Simulation summary

Cu2O3 (R-3c) was studied in r²SCAN+U, where its ΔH<sub>f</sub> equals -0.48 eV/atom. Within r²SCAN, Ca4 P2 Se1 (Pnma) is found to have a ΔH<sub>f</sub> of -1.58 eV/atom.